{"compound": "HfZrTi2Si4", "space_group": "P-1", "system": "Ga substitutional on Si (Ga_Si) (next to 1 Hf, 2 Si, 4 Ti and 2 Zr), site fraction 1/16", "method": "r2SCAN+D3(BJ)-ATM", "remark": "doubtful: it includes the strain energy of another functional's geometry", "energy of substitution [eV]": 0.4}
{"compound": "SiGe", "space_group": "P1", "system": "As substitutional on Ge (As_Ge) (site 6 of 6), site fraction 1/24", "method": "r²SCAN", "energy of substitution [eV]": 0.5}